{"compound": "Hf4GeC2Bi(11-20) surface", "space_group": "P-6m2, no. 187", "system": "8.3-Å-thick slab", "method": "GGA-PBEsol", "calculated bandgap [eV]": 0.0}
{"compound": "Cs2TeO2F4(0 1 0) surface", "space_group": "C2/m, no. 12", "system": "6.3-Å-thick slab", "method": "r²SCAN+D4", "CBM depth below vacuum [eV]": 1.7}